Computed values

Task: estimate the DFT-PBE result for Ga5As4Sb in R3m, #160 (under biaxial strain of -3% in the (10-10) plane).
Answer: energy relative to the unstrained cell 18.18 meV/atom and mean in-plane stress, positive in tension -3.955 GPa

Task: estimate the DFT (r2SCAN) result for Al2PAs in P3m1, #156 (under uniaxial strain of +1% in the [11-20] direction).
Answer: energy relative to the unstrained cell 0.841 meV/atom and uniaxial stress, positive in tension 1.239 GPa